Calculated properties

tetragonal CuAlTi₂ [P4/mmm, tetragonal] was studied in MACE-MPA-0 (machine-learned potential), where its E_form equals -0.23 eV/atom.
Within r²SCAN, orthorhombic Nb₂NaLiO₆ [Pmm2, orthorhombic] is found to have an E_form of -2.72 eV/atom.
cubic GaRhFeZr [F4̄3m, cubic] was studied in MS-PBEl, where its E_form equals -0.64 eV/atom.
MgLu2RhO6 [R-3] was studied in r²SCAN, where its E_form equals -2.70 eV/atom.
rhombohedral Ti₂BiNaO₆ [R3, rhombohedral] was studied in GGA-PBEsol (remark: doubtful: two programs disagree under PBEsol), where its E_form equals -2.50 eV/atom.
Within MS1, rhombohedral ZnPtSr₂ [R3m, rhombohedral] is found to have an E_form of -0.58 eV/atom.
Within SevenNet-l3i5 (machine-learned potential), HfTaV2C4 [Cmmm] is found to have an E_form of -0.52 eV/atom.
orthorhombic TiTe [Pnma, orthorhombic] was studied in HSE, where its E_form equals -0.79 eV/atom.
Ti3MoAl2C2 [P3m1] was studied in r²SCAN, where its E_form equals -0.71 eV/atom.
trigonal Mg₂BaAsSb [P3m1, trigonal] was studied in HSE (remark: doubtful: it includes the strain energy of another functional's geometry), where its E_form equals -1.00 eV/atom.
Mo2TeSe3 [C2/m] was studied in HSE06+D3(BJ), where its E_form equals -0.64 eV/atom.
Within PET-OMAD-S (machine-learned potential), monoclinic CdZn₂HgTe₄ [Pm, monoclinic] is found to have an E_form of -0.32 eV/atom.